formula	symmetry	case	functional	remark	result
Cs2SnHg2Te4	C2/m	(010) surface, 9.4 Å film	r²SCAN+rVV10	-	E_surf 0.30 J m⁻²
CaCu4P2	R-3m	Si_P, site fraction 1/8	HSE06 hybrid DFT	doubtful: it includes the strain energy of another functional's geometry	substitution energy 1.07 eV